First-principles data

A Ga atom (bonded to 5 O at 1.81 to 2.20 Å) in amorphous ternary oxide containing indium and gallium in a mole ratio of 1 to 5 (undefected host, quenched structure no. 5) was studied in r2SCAN with semicore states (remark: such values missed their lab check; a learned potential made the glass; the sign means little, as η is near 1), where its C_Q(⁷¹Ga) equals -24.5 MHz.
Ti on La's site in hexagonal La2O3 [P-3m1] (charge +2, spin 1/2, about Cs symmetry, nucleus: O with 4 La at 2.37 to 2.44 Å, 2.96 Å from the atom with the most spin, mean of 2 alike) was studied in DD-PBE0 on HSE06 geometries, where its a_iso(¹⁷O) equals -2.10 MHz, its ¹⁷O anisotropic hfi parameter (A∥ − a)/2 equals -3.64 MHz, its quadrupolar coupling constant χ of oxygen-17 equals -0.60 MHz and its spin-up minus spin-down electron count in the atom's Voronoi cell equals 0.019 electrons.